Crystal  Space group  Case  Method  Calculated band gap [eV]
ScLaSi2O7  No. 5  pressure: 4 GPa  PBE0  7.51